DFT-r2SCAN predicts that TiO2 (I4_1/amd) (anatase, tension in the [110] direction, remaining stresses allowed to relax) (remark: past the first instability in r2SCAN) has a min. phonon freq. (7.5% tensile strain, small-supercell q-points, excl. Γ acoustic modes, imaginary if < 0) of -0.97 THz, a min. phonon freq. (10% tensile strain, small-supercell q-points, excl. Γ acoustic modes, imaginary if < 0) of -2.72 THz, a min. phonon freq. (15% tensile strain, small-supercell q-points, excl. Γ acoustic modes, imaginary if < 0) of -6.55 THz, a min. phonon freq. (22.5% tensile strain, small-supercell q-points, excl. Γ acoustic modes, imaginary if < 0) of -9.98 THz and a min. phonon freq. (35% tensile strain, small-supercell q-points, excl. Γ acoustic modes, imaginary if < 0) of -13.55 THz.
HSE06 ΔSCF on r2SCAN+rVV10 geometries gives an N atom (in a molecule with no bond to the surface; bonded to 2 C and Mo; one of 2 alike) of intact adsorbed Mo(NtBu)2(NMe2)2 on α-cristobalite SiO2 (101) with a trimethylsiloxy grafting density of 2.4 nm⁻² and a surface OH density of 2.4 nm⁻² (adsorption density 0.61 nm⁻²) (remark: its lab check passed, but had no case like this; one of several forms of this termination) an E_B(N 1s) (adsorbate-free surface E_vac = 0, calibrated to one experimental line) of 402.28 eV.
RPBE//rev-vdW-DF2 predicts that the surface reaction CO2(a) → CO(a) + O(a) on Rh(211) at a pre-existing CO coverage of 9.4 nm⁻² (surface cell area 1.07 nm²) (remark: not checked against measurements) has a reaction energy relative to isolated adsorbed species, without coadsorbate interactions of 1.39 eV.
DFT-r2SCAN predicts that an In atom (bonded to 5 O; to 6 O without the defect; 2.39 Å from the defect) at an O vacancy holding one H (charge -1; as H on metal; the missing O was bonded to 2 In and 2 Zn; nearest metals Zn at 1.7 Å, Zn at 2.0 Å, In at 2.3 Å, In at 2.4 Å and Ga at 3.5 Å) in amorphous phase of In-Ga-Zn-O with 5:1:3 cation stoichiometry (remark: such values missed their lab check, which had only other elements; a learned potential made the glass; it may ionize in a larger cell; metals trap two of the electrons, and in HSE06 such forms are almost never as stable as charge +1; the sign means little, as η is near 1) has a QCC C_Q for In-115 of -170 MHz and a quadrupolar asymmetry of 0.93.
DFT-HSE06 gives the (Ge_Zr–Vac_O) defect complex in monoclinic ZrO2 (charge +1, spin 1/2, on the O site with 3 Zr at a mean 2.09 Å, about C1 symmetry, nucleus: O with 3 Zr at 2.04 to 2.21 Å, 2.81 Å from the atom with the most spin) (remark: this charge is never the stable one) an isotropic ¹⁷O hyperfine constant A_iso of -32.2 MHz, an anisotropic ¹⁷O hyperfine coupling constant b (A∥ = a + 2b) of -7.96 MHz, a ¹⁷O quadrupolar coupling constant C_Q of 1.30 MHz, a η_EFG of 0.19, a Voronoi atomic spin population ρ of 0.066 electrons and a net s-electron spin within the atom's projector augmented-wave sphere of 0.004 electrons.
rev-vdW-DF2 with HSE06 band edges gives a Ta_Al center in ordered Ga0.75Al0.25P (P-43m) (ordered compound, μ_i set to the pure elements) (remark: not checked against measurements) a formation energy for E_F in the middle of the band gap of 2.80 eV and a most stable charge state with the Fermi level at midgap of 0.00 e.
r2SCAN+rVV10 gives vacancy-compensated Ba-doped Pca2₁ Hf0.75Zr0.25O2, Ba on 6.25% of cation sites and vacancies on 3.12% of O sites (relaxed lattice parameters and positions (zero stress), one Hf23Zr7Ba2O62 SQS, no configurational averaging) (remark: not checked against measurements) an average high-frequency dielectric constant ε_∞ of 4.75.
B3LYP-D4/C-PCM predicts that the first intermediate in the aqueous cleavage of the Si-Ge bond of Si(OH)2-Ge on an edge of a ten-atom cage cut from silicon and capped with H, as on a (100) face, with Si elsewhere (a cluster model of SiGe) by water (3 further explicit waters, in pure water, associative path; at this point: adduct) has a Si–Ge distance to the leaving group of 2.541 Å.
r2SCAN molecular dynamics predicts that the recoil ejection of GeCl from the surface of Cl-covered Si0.5Ge0.5(100)(2×1) (two Cl per dimer, one on each atom) (7.903 eV of recoil energy imparted along the outward normal to the entire GeCl moiety, attached via 3 Ge–Si bonds with its Ge lying 2.09 Å beneath the topmost atom, 1.22 nm² simulation cell, 0 K, single run) has a Δr_max of the slab atoms as the ejected GeCl comes clear of 1.40 Å.
TASK on r2SCAN geometries gives cubic ZnS (F-43m) containing 4.0×10²⁰ cm⁻³ substitutional Br on S sites (1.56% site fraction) (neutral dopants on a regular lattice, r2SCAN cell of the dopant-free crystal, SOC off) (remark: the same calculation in HSE06 missed its lab check) a theoretical ΔE_g on doping (host-like band edges) of -0.043 eV.
DFT-r2SCAN predicts that a Ga atom (bonded to 5 O; 3.32 Å from the defect) at an O vacancy holding one H (charge -1; as H on metal; the missing O was bonded to 2 In and 1 Ga; nearest metals Ga at 1.7 Å, In at 1.8 Å, In at 2.2 Å, Ga at 3.1 Å and Ga at 3.4 Å) in amorphous In-Ga-Zn oxide (In:Ga:Zn = 3:2:1) (remark: not checked against measurements; a learned potential made the glass; it may ionize in a larger cell; metals trap two of the electrons, and in HSE06 such forms are almost never as stable as charge +1; without the cell's charged background, about 0.2 eV higher per unit of positive charge; with the core hole its sign may differ) has a Ga 1s binding energy shift without final-state effects, relative to the Ga average in the defect-free film of 0.07 eV and an initial-state ΔBE(Ga 1s) vs. the same atom without the defect of -0.05 eV.
B3LYP-D4/C-PCM with no outer waters predicts that the aqueous [Sn(C6H4O2)2]²⁻ ion (distorted seesaw, singlet, ligand bound by 4 phenolic O; ligand, in any protonation state: catecholate) has a zero point energy E_ZP of 449.8 kJ mol⁻¹ and a Sn coordination number of 4.
harmonic transition-state theory on optB88-vdW//rev-vdW-DF2 predicts that N2O* → N2* + O* on Ru(0001) with 0.6 p-cymene molecules per nm² preadsorbed (1.59 nm² cell, cymene: p-cymene) (remark: the same calculation in rev-vdW-DF2 missed its lab check on clean surfaces' barriers) has a log₁₀ of the forward rate constant k_f (s⁻¹) at 200 °C of 11.7, a log₁₀ of the forward rate constant k_f (s⁻¹) at 300 °C of 11.9, a log₁₀ of the forward rate constant k_f (s⁻¹) at 400 °C of 12.0 and a log10 of the reverse rate coefficient in s⁻¹ per surface site at 300 °C, for unit coverages of the reacting species of -14.6.
r2SCAN-D4 on a saddle from the learned potential OrbMol-v2 predicts that the gas-phase protolysis W(NH2)Br4 + NH3 → W(NH2)2Br3 + HBr (remark: not checked against measurements; DFT didn't confirm this saddle; strong spin-orbit coupling is left out) has an E_elec(TS) − E_elec(separated reactants) on the doublet surface of 19.0 kJ mol⁻¹.
PBEsol with a finer k-mesh on r2SCAN+rVV10 geometries gives a shorted capacitor of wurtzite Al0.67Sc0.33N (0001) between Mo(110) electrodes (8 cation planes thick, ordered alloy with zigzag chains of the rarer cation, bcc Mo strained to fit the film, abrupt single-domain model, with 1 N removed and 1 O added for each outermost cation at its top interface, at the top electrode) (remark: the same calculation in r2SCAN+rVV10 missed its lab check; includes any change in the interface's bonding) an n-type SBH difference between polarization states (away from minus toward the electrode) of 0.10 eV.
DFT-HSE06 predicts that an O vacancy holding one H in amorphous In-Ga-Zn oxide (In:Ga:Zn = 4:2:3) (remark: a learned potential made the glass; not checked against measurements; in r2SCAN it would probably ionise first at some sites) has a SD over sites of the lowest one-hop barrier, H moving among the metal atoms, q = +1 of 0.51 eV.
DFT-HSE06 predicts that an O vacancy near the interface of orthorhombic Hf0.5Zr0.5O2(100) on amorphous Al2O3 (2.3 Å into the amorphous Al2O3 from interface 1, total charge 0, reaction: the O vacancy + H2 → 2 H on its cations) (remark: one path at one site in one model; not checked against measurements) has a barrier for the forward reaction of 0.89 eV, an energy of the transition state relative to the final state of 2.05 eV and a reaction energy, ΔE of -1.16 eV.
B2GP-PLYP-D3(BJ)//ωB97X-D3(BJ) predicts that the gas-phase dissociation Co(CO)(NO)(PMe3) → Co(NO)(PMe3) + CO (remark: not checked against measurements) has a bond dissociation energy at 0 K of 1.64 eV.
DFT-HSE06 gives the (Sn_In–Vac_In) defect complex in bixbyite In2O3 (Ia-3) (first In site 6-coordinate by O, mean 2.18 Å, second In site 6-coordinate by O, mean 2.19 Å, spin-only moments 1 μB (charge -1) and 0 μB (charge -2), charge -2 in a higher-lying local minimum) (remark: one charge is never the lowest (negative U)) an ε(-1/-2) − E_v of 1.60 eV and an E_c − ε(-1/-2) of 1.01 eV.
a mean-field microkinetic model on r2SCAN+rVV10//rev-vdW-DF2 (worse than guessing on published processes) predicts that thermal ALD of Ir on Ir(211) from Ir(acac)3, then O3, then H2 (doses: 10 Pa for 2 s then 100 Pa for 10 s then 100 Pa for 10 s, with 5 s purges, acac: acetylacetonate) (remark: this model missed its lab check; every site acts as a step edge in the model; the model has no sink for the precursor's carbon, so any that stays limits growth; self-limited growth) has a net number of Ir atoms deposited per unit area per cycle at 200 °C of 0.95 atoms/nm², a net number of Ir atoms deposited per unit area per cycle at 300 °C of 1.0 atoms/nm² and a net number of Ir atoms deposited per unit area per cycle at 400 °C of 1.2 atoms/nm².
harmonic transition-state theory on optB88-vdW//rev-vdW-DF2 predicts that the decomposition of CH3C(C)NCCHN* to CH3C(C)NC* + HCN* on the (110) face of CoAl terminated by both aluminum and cobalt and carrying 14.3 Al adatoms per square nanometer (surface cell area 0.91 nm²) (remark: the same calculation in rev-vdW-DF2 missed its lab check on clean surfaces' barriers; an adsorbed state may be short-lived; the barrier may be too high, as the path starts above the reactants' lowest state; the surface itself rearranges; the barrier may be too low, as DFT didn't follow the whole path) has a log₁₀ of the forward rate constant k_f (s⁻¹) at 200 °C of -5.3, a log₁₀ of the forward rate constant k_f (s⁻¹) at 300 °C of -1.9 and a log₁₀ of the forward rate constant k_f (s⁻¹) at 400 °C of 0.4.
DFT-PBEsol predicts that the band of the O-H stretch of hydrogen-bonded OH bonded to two Hf (the higher in wavenumber of 2 such; one mode per cell) at the reacting site after the step O-H* + MoOCl4 → O-MoOCl3* + HCl on hydroxylated (-111) face of monoclinic-phase HfO2 with singly coordinated OH at 2.3 nm⁻² and bridging OH at 2.3 nm⁻² (cell area 1.3 nm²) (remark: other bonds also changed, which the equation doesn't show; the product may have lower forms) has a d_avg of the bonds involved in the stretching mode of 1.015 Å.
HSE06 on r2SCAN geometries gives an O atom (bonded to 2 In, 1 Ga and 1 Zn; 3.31 Å from the defect) at interstitial H (charge +1; as a hydroxyl; nearest metals Ga at 2.4 Å, Ga at 2.7 Å, Ga at 2.7 Å, Ga at 3.4 Å and In at 3.5 Å) in amorphous phase of In-Ga-Zn-O with 2:3:1 cation stoichiometry (remark: such values missed their lab check; a learned potential made the glass) a C_Q (e²qQ/h) of ¹⁷O of -3.78 MHz.
LC-ωPBE-D3(BJ)/SMD//B3LYP-D4 gives H3PO4-assisted hydrolysis of the B-O bond in B(OH)F-OSi(OH)3 (a borosilicate glass cluster model) in aqueous solution (microsolvated by 3 additional waters, etchant at 1 mol L⁻¹, second alternative to the lowest-energy path found, associative mechanism) (remark: this method missed its lab check) a Gibbs free energy barrier at 25 °C (largest rise from the reactants or any preceding minimum) of 62.4 kJ mol⁻¹.